Computed values

When a surface Hf atom (bonded to 6 O, and to F of the adsorbate; 1.0 Å below the adsorbate-free surface's top heavy atom) beside reacted ClF3 (split into ClF (on O) and 2 × F (on Hf)) on HfO2(001) (monoclinic, clean surface) (θ = 0.95 nm⁻²) is calculated with HSE06 ΔSCF on r²SCAN+rVV10 geometries (remark: its lab check passed, but had no case like this; the surface is metastable, as it has a lower form; other products may be lower; less sure for a transition metal in a compound), the Hf 4f7/2 BE shift from the substrate signal is -0.02 eV.